| Compound | Space group | System | Theory | Theoretical electronic band gap [eV] | expt. |
|---|---|---|---|---|---|
| Mo2WTe6 | P-6m2 | - | HSE06 | 1.3 | - |
| α-niobium dioxide | I41/a | +0.5% biaxial strain in the (001) plane | rev-vdW-DF2 | 0.4 | unstrained NbO2 (I41/a): band gap 0.88 eV |
| AgBaTeF | P4/nmm | - | SOGGA | 1.6 | - |
| beta-digallium triselenide | Cc | - | sX-LDA | 1.8 | band gap 1.96 eV (β, 300 K, indirect, electroabsorption) |